DFT results

In the lab, UN (Fm-3m) shows a shear modulus of 97 GPa and a Young's modulus of 260.4 GPa (NaCl type, polycrystal, 298 K, adiabatic, porosity fit at zero porosity). With LDA, we obtain for UN (uranium mononitride) (space group No. 225) a DOS within ~0.4 eV of EF of 1.923 states/eV per atom, a spin polarisation in the vicinity of the Fermi level of 39.15 %, a Voigt–Reuss–Hill shear modulus of 66.50 GPa, a Hill-averaged Young's modulus of 183.5 GPa, a c11 of 473.1 GPa and a c12 of 145.7 GPa. With PET-MAD-S 1.6 (machine-learned potential), we obtain for lanthanum-site barium (Ba_La) in LaCuHf2N4 (space group No. 63) (1 in every 6 substituted) a substitutional energy of 2.04 eV. With GGA-PBEsol, we obtain for a neutral missing fluorine atom (V_F) (next to 2 Ca) in Rb2CaAgF6 (space group No. 123) (30-atom supercell) a DOS within ~0.4 eV of EF of 0.171 states/eV per atom. Calculations on calcium-site strontium (Sr_Ca) (8-fold site) in Ca3Ir2Si4 (space group No. 12) (1 in every 9 substituted) with r2SCAN+rVV10 yield a DOS within ~0.4 eV of EF of 0.388 states/eV per atom. With r2SCAN+rVV10, we obtain for CrSnO4 (space group No. 119) a total magnetic moment per atom of 0.33 Bohr magnetons per atom. Calculations on Sc4Mo4B5C (space group No. 1) with GGA-PBEsol yield a DOS within ~0.4 eV of EF of 0.482 states/eV per atom, an ω_max(Γ) of the simulation cell of 686.4 1/cm and an excess enthalpy over a mechanical mixture of C2/m Sc2Mo2C3 and C2/m Sc2Mo2B3 of 9.777 meV/atom. Calculations on LuSc3In2F14 (space group No. 44) with r²SCAN yield a mean interatomic distance between lutetium and its 7 nearest neighbouring atoms of 2.173 Å. Calculations on a neutral missing iridium atom (V_Ir) in Ru4IrNiAl4 (space group No. 99) (40-atom cell, chemical potentials of the pure elements) with MACE-MPA-0 (machine-learned potential) yield an E_form of 0.80 eV. Calculations on neutral yttrium on the magnesium site (Y_Mg) in MgLa2YO (space group No. 123) (40-atom cell, chemical potentials of the pure elements) with TM (remark: doubtful: it includes the strain energy of another functional's geometry) yield an E_form of 0.41 eV. Calculations on oxygen-site fluorine (F_O) (4-fold site) in KLaTi2O6 (space group No. 12) (1 in every 18 substituted) with TM (remark: doubtful: it includes the strain energy of another functional's geometry) yield a substitutional energy of 0.52 eV. With GGA-PBEsol, we obtain for Mn3Fe (space group P63/mmc) a cell volume per atom of 10.2 Å^3/atom. With r²SCAN, we obtain for a neutral P vacancy (next to 2 B and 2 Ga) in GaB4P5 (space group Imm2) (30-atom cell) a net spin magnetization integrated over the cell of 1 μ_B and a largest atomic spin magnetic moment of 0.199 μ_B. With HSE06+D3, we obtain for antimony-site boron (B_Sb) in rhombohedral antimony(III) telluride (1 in every 14 substituted) an a-axis lattice constant of 4.234 Å, a length of lattice vector c of 31.20 Å, a ⟨d⟩ from the doped site to its 6 NNs of 3.138 Å and a relative variation of the volume per atom of -0.107 %. With r2SCAN+SOC, we obtain for Ru substituting for Hf (4-fold site) in Hf3Si2 (space group P4/mbm) (1 in 24) (remark: doubtful: it includes the strain energy of another functional's geometry) a substitutional energy of 0.40 eV. With r²SCAN, we obtain for Sr2Mg3GaSn4 (space group P-4m2) an a-axis lattice constant of 4.851 Å and a length of lattice vector c of 11.74 Å. With optPBE-vdW, we obtain for Rh2In2Sn (space group No. 127) a DOS within ~0.2 eV of EF of 0.456 states/eV per atom. With HSE06, we obtain for Ga7Al3 (space group No. 2) (remark: doubtful) a DOS within ~0.4 eV of EF of 0.307 states/eV per atom. Calculations on a (101)-oriented surface of Hf5Te4 (space group No. 87) (d_slab = 7.0 Å) with HSE06 yield a DOS within ~0.2 eV of EF of 0.551 states/eV per atom. Calculations on a (110)-oriented surface of MgLaAgIn (space group No. 216) (d_slab = 12.9 Å) with GGA-PBEsol yield a DOS within ~0.2 eV of EF of 0.582 states/eV per atom. With r²SCAN, we obtain for a (11-20)-oriented surface of ZrTiNi2Ge2 (space group No. 160) (d_slab = 6.0 Å) a WF of 4.10 eV. Calculations on Zn substituting for Al (site 3 of 4) in Ru5Rh2Al7 (space group P2/m) (1 in 14) with LDA (remark: doubtful: it includes the strain energy of another functional's geometry) yield a substitutional energy of 1.59 eV. Calculations on Zr6PtPd (space group I4/mmm) with EAM (force field) (remark: without LO-TO splitting) yield an ω_max(Γ) of 188 1/cm. Calculations on a neutral missing niobium atom (V_Nb) in A15 Nb3Sb (supercell size: 32 atoms, chemical potential limit: Sb-rich) with PET-OMat-S (machine-learned potential) yield an E_form of 1.63 eV. Calculations on the (100) surface of NpCu2Ge2 (space group I4/mmm) (4.0 Å film) with GGA-PBEsol yield a surface energy of 1.57 J/m².